[r²SCAN] trigonal LaMn₂O₆ (space group P3̄1m): lowest optical phonon frequency at Γ (imaginary shown as negative) = 109.9 cm⁻¹